[r2SCAN meta-GGA] GaZn2Au2Sc (#164): ⟨V_Bader⟩(Sc) = 10.9 Å³, ⟨V_Bader⟩(Au) = 23.6 Å³, ⟨V_Bader⟩(Zn) = 13.4 Å³, ⟨V_Bader⟩(Ga) = 16.6 Å³
[r2SCAN meta-GGA] Hf2MgSc2 (#166): ⟨V_Bader⟩(Sc) = 17.8 Å³, ⟨V_Bader⟩(Mg) = 27.6 Å³, ⟨V_Bader⟩(Hf) = 27.0 Å³
[r2SCAN+U+rVV10] FeCs5O4 (#14): ⟨V_Bader⟩(Cs) = 34.3 Å³, ⟨V_Bader⟩(Fe) = 9.7 Å³, ⟨V_Bader⟩(O) = 17.9 Å³
[r2SCAN meta-GGA] YHfAl4 (F-43m): ⟨V_Bader⟩(Y) = 15.8 Å³, ⟨V_Bader⟩(Hf) = 19.4 Å³, ⟨V_Bader⟩(Al) = 19.1 Å³